Simulation summary

Formula; Method; Remark; Result
InI(010) with an AlGa3N4(010) [wurtzite (11-20)] overlayer; r²SCAN+rVV10; -; "interface separation energy 0.67 J/m2; shortest interfacial contact distance 2.26 Å; dipole-induced potential shift at the interface 0.53 eV"
NaNO3(10-14) with a NdS(100) overlayer; r²SCAN+rVV10; this method failed a lab check: work of separation; interface separation energy 1.65 J/m2
tetragonal BaTiO3(100) with a VN(100) overlayer; r²SCAN+rVV10; this method failed a lab check: work of separation; interface separation energy 2.69 J/m2
Pnma SrZrO3(010) on C2/m Al2O3(100); r²SCAN+rVV10; -; "interface separation energy 2.01 J/m2; shortest interfacial contact distance 1.93 Å; dipole-induced potential shift at the interface -1.25 eV"
Ba2SnO4(001) with a CaHCl(001) overlayer; r²SCAN+rVV10; -; "interface separation energy 0.25 J/m2; shortest interfacial contact distance 3.30 Å; dipole-induced potential shift at the interface -0.02 eV"
BaSiF6(11-20) with a Pd(111) overlayer; r²SCAN+rVV10; this method failed a lab check: work of separation; interface separation energy 0.49 J/m2
SnO(001) with a HfS2(0001) overlayer; r²SCAN+rVV10; -; "interface separation energy 0.23 J/m2; shortest interfacial contact distance 3.67 Å; dipole-induced potential shift at the interface 0.91 eV"
CsCl(110) with an InGaZnO4(11-20) overlayer; r²SCAN+rVV10; -; "interface separation energy 0.55 J/m2; shortest interfacial contact distance 2.42 Å; dipole-induced potential shift at the interface 1.39 eV"